r²SCAN+rVV10+SOC predicts that a neutral N interstitial (N_i) in hexagonal Ta2Nb4CN5 [P-6m2] (relative to the pure elements, supercell of 48 atoms) (remark: doubtful: it includes the strain energy of another functional's geometry) has a formation energy of 2.4 eV.

HSE06 gives beta-Ba2TiO4 a calculated widest gap near the Fermi level of 5.759 eV and a calculated gap between filled and empty levels of 5.759 eV.

AM05 predicts that neutral interstitial C (C_i) in tetragonal Ti-Ni-Al compound TiNi2Al5 [I4/mmm] (32-atom supercell) has a density of states within about 0.4 eV of the Fermi level of 0.321 states/eV per atom.

HSE06 gives monoclinic ScAg3AsPO8 [Cm] a density of 5.430 g/cm³, a mean distance to the nearest neighbour of 1.783 Å, a lattice constant a of 8.921 Å, a lattice constant b of 5.668 Å, a lattice constant c of 7.316 Å and a β of the conventional cell of 95.08 °.

PBEsol predicts that a (110) slab of tetragonal Zr4TiN5 (zirconium titanium nitride) [I4/m] (20.1 Å thick film) has a surface energy of 2.4 J/m2.

r²SCAN predicts that a sheet of CuGeO3 has an ionization energy of 6.9 eV.

PBEsol predicts that AgAu3Al4S2Te6 [P1] has a volume of 27 Å³/atom.

HSE06 gives rhombohedral CsKOs2F12 (cesium potassium osmium fluoride) [R-3m] an onset of strong absorption (10 per μm) of 6.124 eV, a reflectance at 589 nm of 5.118 %, a refractive index at 589 nm of 1.585, an extinction coefficient at 589 nm of 0.000, a refractive index at 193 nm of 2.587 and an extinction coefficient at 193 nm of 0.902.

WC predicts that a (010) slab of monoclinic KNaTl2O2 (potassium sodium thallium oxide) [Cm] (3.5 Å thick film) (remark: doubtful: it includes the strain energy of another functional's geometry) has a surface energy of 0.4 J/m2.

r²SCAN gives a neutral In antisite on the Sb site (In_Sb) (site 1 of 2) in triclinic In4AsSb3 [P-1] (relative to the pure elements, supercell of 32 atoms) a formation energy of 0.0 eV.

HSE03 predicts that a (100)-oriented orthorhombic Co-Pd compound CoPd5 surface [Cmmm] (5.7 Å thick film) has a net magnetic moment of 0.7 μB/atom.

r²SCAN predicts that a neutral Ir-site vacancy (V_Ir) in monoclinic La-Ir-Cu compound LaIrCu [C2/m] (36-atom supercell) has a density of states within about 0.4 eV of the Fermi level of 0.534 states/eV per atom.

EV93 predicts that a Cs substitutional on Ba (Cs_Ba) (next to 8 As and 6 Pd) in orthorhombic Ba2Pd3As3 (barium palladium arsenide) [Immm] (1 out of 8) has a density of states within about 0.4 eV of the Fermi level of 0.397 states/eV per atom.

r²SCAN gives a neutral Hf vacancy in CsRbAg2HfSe4 [P2] (36-atom cell, from the pure elements) a formation energy of 7.0 eV.

r²SCAN+SOC predicts that tetragonal La-Pt-Ga-Al compound La2Pt3Ga4Al [P-4m2] has a density of states within about 0.4 eV of the Fermi level of 0.529 states/eV per atom.

r²SCAN gives a neutral La-on-Ca antisite in CaLa3Te4 [P63/mmc] (64-atom cell) a density of states within about 0.4 eV of the Fermi level of 0.617 states/eV per atom.